First-principles data

Task: estimate the PBEsol on HSE06 geometries result for Ti on Al's site next to interstitial H in wurtzite AlN in P63mc (charge +1, spin 1/2, about Cs symmetry, nucleus: Al with 4 N at 1.88 to 1.90 Å, 3.21 Å from the atom with the most spin) (remark: this charge is never the stable one).
Answer: aluminum-27 nuclear quadrupole coupling eQV_zz/h -1.46 MHz and ∫(ρ↑ − ρ↓) dV over the atom's Voronoi cell 0.013 electrons

Task: estimate the HSE06 result for the vacancy-La pair (Vac_O–La_Al) in α-Al₂O₃ in R-3c (charge +1, spin 1/2, about C1 symmetry, nucleus: Al with 5 O at 1.74 to 1.98 Å, 3.86 Å from the atom with the most spin).
Answer: aluminum-27 nuclear quadrupole coupling eQV_zz/h 6.47 MHz, electric field gradient asymmetry parameter 0.68, ∫(ρ↑ − ρ↓) dV over the atom's Voronoi cell 0.065 electrons, atomic s spin population ρ_s (PAW sphere) 0.003 electrons, p-orbital spin population in the atom's PAW sphere 0.006 electrons and N_d↑ − N_d↓ in the atom's PAW sphere 0.004 electrons